Zr4N3 (space group C2/m) by PBEsol => θD^el 556.8 K
monoclinic VSn2Se6 (space group C2/m, monoclinic), uniaxially strained by +3% along [010], zero transverse strain by r²SCAN+D3(BJ) => density of states within about 0.2 eV of the Fermi energy 0.326 states/eV per atom, spin polarization near the Fermi level 74.91 %, maximum spin magnetic moment on a single atom 1.433 Bohr magnetons, ΔE vs. the undeformed cell 6.313 meV per atom, applied uniaxial stress (σ > 0 for tension) 2.820 GPa